Calculated properties

- intermetallic V5MnRu6 (Cmmm): WC (remark: not the ground state) electronic DOS in a window of about ±0.4 eV centered on the Fermi energy 1.167 states/eV per atom, spin polarization near EF 8.55 %, highest spin magnetic moment among all atomic sites 3.283 Bohr magnetons
- intermetallic YNiAl3(010) surface (Pnma), 8.0 Å thick film: rev-vdW-DF2 electronic DOS in a window of about ±0.2 eV centered on the Fermi energy 0.590 states/eV per atom
- intermetallic Co3NiCu3(100) surface (I4mm), 6.2 Å thick film: DFT (PBEsol) E_vac − EF 4.51 eV
- Ru6Al5P (ruthenium aluminum phosphide) (Immm), neutral aluminum-site vacancy (site 1 of 3), 24-atom supercell: DFT (r2SCAN) electronic DOS in a window of about ±0.4 eV centered on the Fermi energy 0.693 states/eV per atom
- Cu2 S3 Si1 (Fdd2): hybrid DFT (HSE06) unit cell dimension a 7.444 Å, lattice parameter b 22.46 Å, unit-cell edge length c 10.25 Å
- Al3 As1 In4 Sb6 (Cm), neutral interstitial arsenic, 42-site supercell, all Δμ = 0 relative to the elemental phases: DFT (LDA) (remark: doubtful: it includes the strain energy of another functional's geometry) formation enthalpy 1.71 eV
- Sc4PdGa3 (Pmm2), neutral Ga vacancy (site 1 of 3), 32-atom cell, from the pure elements: hybrid DFT (HSE06) (remark: doubtful: it includes the strain energy of another functional's geometry) formation enthalpy 2.09 eV
- CoNi5Si6 (Pmm2), neutral Si vacancy (site 4 of 6), 48-atom cell: r2SCAN+rVV10 electronic DOS in a window of about ±0.4 eV centered on the Fermi energy 0.234 states/eV per atom, spin polarization near EF -9.43 %, total spin magnetic moment of the cell 2.886 Bohr magnetons, highest spin magnetic moment among all atomic sites 1.566 Bohr magnetons
- Rb4OBr2 (I4/mmm), (100) surface, 13.5 Å film: HSE03 IP 2.81 eV
- HfTa2Nb2, (0001) film, about 10 Å thick (on the ordered crystal's own axes): hybrid DFT (HSE06) electronic DOS in a window of about ±0.2 eV centered on the Fermi energy 0.959 states/eV per atom
- V2MnRu3 (P4/mmm), (101) surface, 5.7 Å film: DFT (PBEsol) (remark: not the ground state; doubtful) specific surface energy 3.02 J/m2
- Sn2HfF8 (C2/m), sheet, 1 layer: PET-MAD-S 1.6 (machine-learned potential) (remark: doubtful: it includes the strain energy of another functional's geometry) formation enthalpy -3.12 eV/atom
- Ta3Mo (P4/nmm), neutral Mo vacancy, 32-atom cell: mBEEF electronic DOS in a window of about ±0.4 eV centered on the Fermi energy 1.027 states/eV per atom
- intermetallic SrTiIr(100) surface (P4/nmm), 8.6 Å thick film: DFT (PBEsol) electronic DOS in a window of about ±0.2 eV centered on the Fermi energy 1.214 states/eV per atom
- intermetallic NbW2MoCo8 (P-4m2), titanium replacing tungsten, 1 in every 4 substituted: r2SCAN+rVV10 electronic DOS in a window of about ±0.4 eV centered on the Fermi energy 1.056 states/eV per atom, spin polarization near EF -20.75 %, total spin magnetic moment of the cell 29.72 Bohr magnetons, highest spin magnetic moment among all atomic sites 1.835 Bohr magnetons
- Y2Pt3AgGe4 (yttrium platinum silver germanide) (P-4m2), neutral antisite platinum on the yttrium sublattice, 30-site supercell, all Δμ = 0 relative to the elemental phases: hybrid DFT (HSE06) (remark: doubtful: it includes the strain energy of another functional's geometry) formation enthalpy 3.96 eV
- intermetallic Mg3Y3Pt2Al(10-10) surface (P-62m), 12.9 Å thick film: hybrid DFT (HSE06) E_vac − EF 3.21 eV
- Mg4Rh5Zn (P4/mmm), (110) surface, 6.5 Å film: DFT (r2SCAN) (remark: doubtful) electronic DOS in a window of about ±0.2 eV centered on the Fermi energy 0.863 states/eV per atom
- Y2RuNi3Si4 (P-4m2), Ag substituting for Ni (4-fold site), 1 in 12: DFT (r2SCAN) electronic DOS in a window of about ±0.4 eV centered on the Fermi energy 0.368 states/eV per atom
- ordered Mg0.125Cd0.5Hg0.375S (P3m1), antimony replacing mercury (site 3 of 3), 1 in every 9 substituted: HLE17 (remark: doubtful: the moment doesn't fit the electron count, so bands are partly filled on this k-mesh) total spin magnetic moment of the cell 0.810 Bohr magnetons, highest spin magnetic moment among all atomic sites 0.269 Bohr magnetons
- Cu1 La3 S7 Si1 (P6_3): vdW-DF-cx computed largest energy gap near the Fermi level 1.692 eV, computed energy separation between the highest filled and lowest empty states 1.692 eV
- La3Ni2IrZn3 (P-6): DFT (r2SCAN) mean atomic volume 20.2 Å^3/atom
- Ge2 Si1 (Cm), neutral antisite germanium on the silicon sublattice (site 1 of 4), 72-atom supercell: DFT (r2SCAN) mean outward NN displacement Δr around the defect 0.040 Å, maximum change in position of a host atom 0.042 Å
- Zr6GaBi2 (P-62m), (10-10) surface, 13.3 Å film: DFT (PBEsol) E_vac − EF 3.72 eV